Within harmonic transition-state theory on r²SCAN+rVV10//rev-vdW-DF2, CH<sub>3</sub>C(CH<sub>2</sub>)NH<sub>2</sub>* → CH<sub>3</sub>C(CH)NH<sub>2</sub>* + H* on Al/Ni-terminated NiAl(110) (remark: the same calculation in rev-vdW-DF2 missed its lab check on barriers) is found to have a log₁₀ of the forward rate constant k<sub>f</sub> (s⁻¹) at 200 °C of 7.9, a log₁₀ of the forward rate constant k<sub>f</sub> (s⁻¹) at 300 °C of 8.4, a log₁₀ of the forward rate constant k<sub>f</sub> (s⁻¹) at 400 °C of 8.8, a log10 of the reverse rate coefficient in s⁻¹ per surface site at 300 °C, for unit coverages of the reacting species of 7.1 and a common logarithm of the reaction probability per molecule striking the surface from the gas at 300 °C of -0.4.